DFT results

Crystal & Symmetry & Functional & Result \\
\hline
MoPt3Zn2 & P4/mmm & r²SCAN & interband ε2 (3 eV) 14; interband ε2 (5 eV) 10 \\
CuRa$_2$Si$_2$O$_7$ & P$\bar{4}$2$_1$m, no. 113 & HSE & sizes of the largest moments within atomic spheres (Cu) 0.77 μB \\
NpBr$_4$F & I4/m, no. 87 & r²SCAN+rVV10 & electrons per atom (filled shells, Np 6d) 1.7; band centre from the valence band top (filled shells, Np 6d) -2.62 eV; electrons per atom (filled shells, Np 5f) 3.8; band centre from the valence band top (filled shells, Np 5f) -0.91 eV; electrons per atom (filled shells, Br 4p) 5.1; band centre from the valence band top (filled shells, Br 4p) -1.43 eV \\
HfHSBr & R3m & r²SCAN+rVV10 & electron density of states mass 3.4 m_e; effective density of conduction states at 300 K 1.6e+20 per cm³; distance to the next conduction band 0.33 eV; hole mass 0.98 m_e; hole density of states mass 3.7 m_e; effective density of valence states at 300 K 1.8e+20 per cm³ \\
Sc$_2$AsSe & P4/mmm, no. 123 & r²SCAN & interband ε2 (0.5 eV) 4.6; interband ε2 (0.75 eV) 3.6; interband ε2 (1 eV) 3.0; interband ε2 (1.25 eV) 3.8; interband ε2 (1.5 eV) 4.2; interband ε2 (2 eV) 5.9 \\
Ga$_3$Ru$_4$Hf & Pmmm, no. 47 & r²SCAN & permittivity at 633 nm (ε1) 7.3; permittivity at 633 nm (ε2) 10 \\
AlAu$_2$Ba & P6$_3$/mmc, no. 194 & r²SCAN & states at the Fermi level 0.40 per eV per atom \\
GdYSe2F2 & P4mm & r²SCAN & electrons per atom (filled shells, Gd 5d) 1.4; band centre from the valence band top (filled shells, Gd 5d) -3.35 eV; electrons per atom (filled shells, Gd 4f) 7.1; band centre from the valence band top (filled shells, Gd 4f) -4.83 eV; electrons per atom (filled shells, Y 4d) 1.4; band centre from the valence band top (filled shells, Y 4d) -3.37 eV \\